NbAu2(10-10) grown on Pr2O2S(01-11) by r2SCAN+rVV10 → shortest film–substrate distance 2.04 angstrom, interface dipole Δ 1.40 eV
P63/m Nb3S4(10-10) on F-43m CuI(110) by r2SCAN+rVV10 → shortest film–substrate distance 2.32 angstrom, interface dipole Δ -0.389 eV
Ni2Si(001) grown on SiC(110) [F-43m] by r2SCAN+rVV10 → shortest film–substrate distance 1.89 angstrom, interface dipole Δ -0.719 eV
Al(111) grown on TbPO4(110) by r2SCAN+rVV10 → shortest film–substrate distance 1.95 angstrom, interface dipole Δ 0.664 eV
Cu(100) grown on Ca2Ge(001) by r2SCAN+rVV10 → shortest film–substrate distance 2.61 angstrom, interface dipole Δ 2.12 eV
Be(10-10) grown on Ca4As2O(001), fit 2 by r2SCAN+rVV10 → shortest film–substrate distance 2.41 angstrom, interface dipole Δ 1.78 eV
Fm-3m TiN(100) on Pm-3m KZnF3(100) by r2SCAN+rVV10 → shortest film–substrate distance 2.07 angstrom, interface dipole Δ -0.0114 eV
YGe(001) grown on SrBi2Ta2O9(100) by r2SCAN+rVV10 → shortest film–substrate distance 2.08 angstrom, interface dipole Δ -2.24 eV
Pnma Ru4Si3(001) on I4/m Ga2Te5(101) by r2SCAN+rVV10 → shortest film–substrate distance 2.49 angstrom, interface dipole Δ -0.573 eV
TiTe2(0001) grown on NaF(100) by r2SCAN+rVV10 → shortest film–substrate distance 3.29 angstrom, interface dipole Δ 0.410 eV
Mo3Si(110) grown on Ca3SiO(100) by r2SCAN+rVV10 → shortest film–substrate distance 2.61 angstrom, interface dipole Δ 2.13 eV
YRh2(100) grown on Ca3WO6(010) by r2SCAN+rVV10 → shortest film–substrate distance 2.09 angstrom, interface dipole Δ 0.419 eV
Fd-3m NdPt2(110) on P-4m2 InGaSb2(100) [zincblende (110)] by r2SCAN+rVV10 → shortest film–substrate distance 2.57 angstrom, interface dipole Δ -0.714 eV
Ag(110) grown on InGaP2(100) [zincblende (110)] by r2SCAN+rVV10 → shortest film–substrate distance 2.49 angstrom, interface dipole Δ -0.502 eV
CrO2(110) grown on AlWO4(20-1) by r2SCAN+rVV10 → shortest film–substrate distance 1.83 angstrom, interface dipole Δ -0.512 eV
Ag(111) grown on CaBr2(110) by r2SCAN+rVV10 → shortest film–substrate distance 2.90 angstrom, interface dipole Δ 0.139 eV